Simulation summary

bixbyite In2O3 (space group Ia-3), Se on O's site, charge +1, spin 1/2, about C1 symmetry, nucleus: In with 6 O at 2.12 to 2.25 Å, 3.51 Å from the atom with the most spin / PBEsol on HSE06 geometries (remark: this charge is never the stable one; the isotropic part lacks core polarization) / ¹¹⁵In isotropic hyperfine constant: -46.0 MHz / ¹¹⁵In dipolar hyperfine coupling T (A∥ = A_iso + 2T): -0.97 MHz